Calculated properties

According to DFT-HSE06, Pt at a substitutional site in germanium (Ge) (at the measured lattice, charge +1, spin 1/2, about C3v symmetry, nucleus: Ge with 4 Ge at 2.45 Å, 7.97 Å from the atom with the most spin, mean of 3 alike) (remark: sensitive to the k-mesh; rough, as it's sensitive to the k-mesh; the isotropic part lacks core polarization) has a principal ⁷³Ge hyperfine value (smallest in size) of -6.87 MHz, a principal ⁷³Ge hyperfine value (middle in size) of -7.03 MHz and a principal ⁷³Ge hyperfine value (largest in size) of -8.64 MHz.